DFT results

formula; space group; system; theory; remark; formation energy E_f [eV]
Sr3CaFe4O12; P4/mmm, no. 123; neutral strontium monovacancy (V_{Sr}) (site 2 of 3), 40-atom cell, from the pure elements; HSE06; doubtful: it includes the strain energy of another functional's geometry; 9.33
Sn3Ge8Si; Cm, no. 8; neutral tin interstitial (Sn_{i}), 36-atom cell, from the pure elements; HSE06; doubtful: it includes the strain energy of another functional's geometry; 3.40
Au6Zn8Sn; R-3, no. 148; neutral tin interstitial (Sn_{i}), 30-atom cell, from the pure elements; HSE06; doubtful: it includes the strain energy of another functional's geometry; 0.54
TlSe-type KInS2; -; neutral potassium interstitial (K_{i}), 32-atom cell, from the pure elements; HSE06; doubtful: it includes the strain energy of another functional's geometry; 2.69
HfTa2C2; Immm, no. 71; neutral tantalum monovacancy (V_{Ta}), 35-atom cell, from the pure elements; GGA-PBEsol; -; 5.06
Y2Pt8P; Cm, no. 8; neutral platinum monovacancy (V_{Pt}) (site 5 of 5), 33-atom cell, from the pure elements; HSE06; doubtful: it includes the strain energy of another functional's geometry; 2.04
YNi3AlB; P6/mmm, no. 191; neutral yttrium monovacancy (V_{Y}) (next to 6 Al, 12 Ni and 2 Y), 36-atom cell, from the pure elements; r²SCAN; -; 1.41
ZnGaBi; F-43m, no. 216; neutral hydrogen interstitial defect (H_{i}), 24-atom cell, from the pure elements; r²SCAN+SOC; doubtful: it includes the strain energy of another functional's geometry; 0.84
Si7C5; Pm, no. 6; neutral carbon monovacancy (V_{C}) (site 1 of 5), 48-atom cell, Si-rich; PET-OMat-S (machine-learned potential); -; 1.71
Sr2ZnGa4Al3; P-4m2, no. 115; neutral aluminum monovacancy (V_{Al}) (5-fold site), 30-atom cell, from the pure elements; r²SCAN; -; 1.00
CsLaTe2; R-3m; neutral La vacancy, 28-atom cell, from the pure elements; PET-OMat-S (machine-learned potential); -; 7.21
Pd3Tl2Se2; R-3m, no. 166; neutral thallium monovacancy (V_{Tl}) (8-fold site), 28-atom cell, from the pure elements; r²SCAN+SOC; doubtful: it includes the strain energy of another functional's geometry; 1.47
In6GaP5As2; Cm, no. 8; neutral indium monovacancy (V_{In}) (site 3 of 6), 42-atom cell, from the pure elements; optB88-vdW; doubtful: it includes the strain energy of another functional's geometry; 2.22
Sc4Ru3Pd; P4/mmm, no. 123; neutral ruthenium monovacancy (V_{Ru}) (site 1 of 3), 32-atom cell, from the pure elements; PET-OMAD-S (machine-learned potential); -; 1.64
La2Pt3AgSi4; P-4m2, no. 115; neutral silicon monovacancy (V_{Si}) (site 2 of 3), 40-atom cell, from the pure elements; r²SCAN; -; 1.81
Ta3NbTi2C6; P3m1, no. 156; neutral titanium monovacancy (V_{Ti}) (site 1 of 2), 48-atom cell, from the pure elements; HSE06; doubtful: it includes the strain energy of another functional's geometry; 7.06